monoclinic Fe₃Ni₂Au₃ [P2/m] | DFT (LDA) | mean distance from Ni to its 12 nearest neighbours: 2.640 Å | mean distance from Au to its 12 nearest neighbours: 2.662 Å
monoclinic Fe₂CoPt₂MnNi₂ [C2/m] | DFT-PBE | mean distance from Ni to its 12 nearest neighbours: 2.628 Å | mean distance from Mn to its 12 nearest neighbours: 2.628 Å
monoclinic VMoCo₂Ni₂ [C2] | DFT-PBE | mean distance from Ni to its 12 nearest neighbours: 2.555 Å | mean distance from Co to its 12 nearest neighbours: 2.551 Å
orthorhombic Fe₃Co₄Ni [Amm2] | DFT-PBEsol | mean distance from Ni to its 12 nearest neighbours: 2.471 Å
Ni3Pd5Ag2Cu2In4 [Cm] | DFT-PBEsol | mean distance from Ni to its 12 nearest neighbours: 2.744 Å | mean distance from Pd to its 12 nearest neighbours: 2.762 Å